First-principles data

r²SCAN run on Mg2VO3 in Immm finished: density = 4.30 g/cc, decomposition energy ΔEd (compound minus competing phases) = 21 meV per atom, cohesion energy = 5.48 eV atom⁻¹
r²SCAN run on WMo2Ni3Pd3 in Pbcm finished: density = 11.89 g/cc, decomposition energy ΔEd (compound minus competing phases) = 51 meV per atom, cohesion energy = 5.07 eV atom⁻¹, DOS at EF = 0.50 per eV per atom